Computed values

Formula  System  Functional  Remark  E_seg at the most stable site, relative to a bulk CuAl2 interstitial site (negative = bound) [eV]
interstitial B at the coincidence interface of Al-terminated θ-CuAl2(001) with Ta-terminated WC-type TaN(0001)  one solute atom per 1.08 nm², matched at 3:15 surface cells, rotated by 15°, TaN strained by 0.1% and -3.7%  r2SCAN meta-GGA  not checked against measurements; an idealized interface, with no sites tried inside the TaN  -0.61